Computed values

beta-quartz-type beryllium fluoride, (10-11)-oriented surface, thickness t = 13.3 Å by SCAN -> ionization potential 9.35 eV
BiSb3S3Te3, 2D sheet by DFT (PBE) (remark: doubtful) -> electron affinity 4.21 eV